Calculated properties

LaCmBr6 in P-6 was studied in PBEsol (remark: doubtful), where its hole effective mass (harmonic mean over directions) equals 1.510 m0.

Within mTASK, Ba4CuAuAs2 in P4/nmm (superlattice, 2/2 stacking) is found to have a hole effective mass (harmonic mean over directions) of 0.399 m0.

Within HSE06, Zn2HfSnO6 in R3 (superlattice, 1/1 stacking) (remark: doubtful) is found to have a hole effective mass (harmonic mean over directions) of 5.817 m0.

Within PBEsol, LiBaCaCuO4 in Pmm2 (superlattice, 2/2 stacking) (remark: doubtful: the gap is so narrow that the bands may be inverted) is found to have a hole effective mass (harmonic mean over directions) of 1.075 m0.

ordered Ba0.5Sr0.5Se2Te in P2_1 (superlattice, 2/2 stacking) was studied in PBEsol (remark: doubtful), where its hole effective mass (harmonic mean over directions) equals 0.322 m0.

LiLuPdGe in F-43m was studied in TASK, where its hole effective mass (harmonic mean over directions) equals 0.160 m0.

Within PBEsol, MgZn3Hg2S2Se4 in Cm is found to have a hole effective mass (harmonic mean over directions) of 0.179 m0.

Within rev-vdW-DF2, ordered Mo0.75W0.25TeSe in Pm is found to have a hole effective mass (harmonic mean over directions) of 1.299 m0.

ZnSiSbAs in I2_12_12_1 (superlattice, 1/1 stacking) was studied in PBEsol (remark: doubtful: the gap is so narrow that the bands may be inverted), where its hole effective mass (harmonic mean over directions) equals 0.089 m0.

Within BEEF-vdW, ordered Ga2Se2Te0.5S0.5 in Imm2 (superlattice, 1/1 stacking) is found to have a hole effective mass (harmonic mean over directions) of 0.479 m0 and a median energy of optical transitions of 5.074 eV.

Rb2SrCaAsP in Pm (2 + 2 superlattice) was studied in PBEsol, where its hole effective mass (harmonic mean over directions) equals 0.961 m0, its VRH shear modulus G equals 9.65 GPa, its polycrystalline Young's modulus (Hill) equals 25.21 GPa, its isotropic Poisson ratio (VRH) equals 0.306, its longitudinal acoustic velocity (polycrystalline average) equals 3.291 km/s and its S-wave velocity of the polycrystalline material equals 1.742 km/s.

Within GLLB-SC, Ba2SrMgS4 in P2/m is found to have a hole effective mass (harmonic mean over directions) of 0.674 m0.

K2AlRhSeS3 in Cm (superlattice, 1/1 stacking) was studied in AM05 (remark: doubtful), where its hole effective mass (harmonic mean over directions) equals 1.126 m0.

Pb2CdHgS3Se in R3m (1 + 1 superlattice) was studied in r²SCAN, where its hole effective mass (harmonic mean over directions) equals 0.472 m0.

Within HSE06, CsScTe2 in R-3m is found to have a hole effective mass (harmonic mean over directions) of 0.314 m0.

Within r²SCAN, ordered CuIn0.5Al0.5STe0.5Se0.5 in P1 (superlattice, 2/2 stacking) is found to have a hole effective mass (harmonic mean over directions) of 0.430 m0.

Within r²SCAN, K2Na2PoTe in P4/nmm (superlattice, 2/2 stacking) is found to have a hole effective mass (harmonic mean over directions) of 0.754 m0 and a median energy of optical transitions of 5.019 eV.

gadolinium indate in P3m1 (superlattice, 1/1 stacking) was studied in r²SCAN, where its hole effective mass (harmonic mean over directions) equals 0.985 m0 and its maximum site-projected spin moment equals 6.748 Bohr magnetons.

Within WC, 2H-copper gallium oxide (remark: doubtful) is found to have a hole effective mass (harmonic mean over directions) of 3.285 m0.

InAl2NP2 in P3m1 was studied in r²SCAN, where its hole effective mass (harmonic mean over directions) equals 0.304 m0 and its median energy of optical transitions equals 5.274 eV.

AgPN2 in I-42d was studied in TASK, where its hole effective mass (harmonic mean over directions) equals 1.190 m0.

Within PBEsol, BeAlGaTe4 in I-4 (superlattice, 1/1 stacking) is found to have a hole effective mass (harmonic mean over directions) of 0.251 m0.

In2AlGaSe6 in R3m (1 + 1 superlattice) was studied in r²SCAN, where its hole effective mass (harmonic mean over directions) equals 0.734 m0.

ordered Na0.5Li0.5TaO3 in R3 (superlattice, 1/1 stacking) was studied in r²SCAN, where its hole effective mass (harmonic mean over directions) equals 2.540 m0.